Crystal & Case & Functional & Remark & Outward kinetic energy left to the Ru once it has escaped (estimated after a recoil of 8.108 eV) [eV] & Outward kinetic energy left to the Ru once it has escaped (estimated after a recoil of 10.72 eV) [eV] \\
\hline
Ru(0001), with a quarter layer of O in hcp hollows (2×2) & recoil ejection of Ru from the surface, Ru launched straight out along the surface normal, 9×Ru-Ru bonds, 1.23 Å under the highest atom, A = 1.01 nm², T = 0 K & r2SCAN molecular dynamics & not checked against measurements & 0.40 & 3.00 \\